- amorphous In-Ga-Zn-O (In:Ga:Zn = 1:4:1), O atom (bonded to 1 In, 2 Ga and 1 Zn; 2.83 Å from the defect) at an O vacancy (charge +2; the missing O was bonded to 2 Ga and 1 Zn; nearest metals Ga at 2.1 Å, Ga at 2.4 Å, Ga at 2.8 Å, Ga at 3.0 Å and Zn at 3.2 Å): r²SCAN (remark: not checked against measurements; a learned potential made the glass; without the cell's charged background, about 0.2 eV higher per unit of positive charge; with the core hole its sign may differ) O 1s binding energy shift without final-state effects, relative to the O average in the defect-free film 1.09 eV, change in the atom's initial-state O 1s binding energy on introducing the defect 0.07 eV